DFT results

Compound  Space group  Functional  Density [g/cm³]  Cohesive energy [eV/atom]
triclinic Co$_5$(PO$_4$)$_3$  P1, no. 1  r2SCAN  3.48  5.11